Calculated properties

[DFT-PBEsol] rhombohedral Cr2TaNbC4 [R-3m], W_Nb defect, site fraction 1/4: density of electronic states g(E) within roughly 0.4 eV on either side of the Fermi level = 0.589 states/eV per atom, spin polarization P close to the Fermi level = 34.50 %, maximum site-projected spin moment = 1.608 μ_B
[DFT-PBEsol] hexagonal Ti3Co2Al3 [P-62m]: density of electronic states g(E) within roughly 0.2 eV on either side of the Fermi level = 0.499 states/eV per atom, isotropic shear modulus μ (Hill approximation) = 79.68 GPa, polycrystalline Young's modulus (Hill) = 202.6 GPa, C11 = 261.9 GPa, C12 = 102.0 GPa, C13 = 96.50 GPa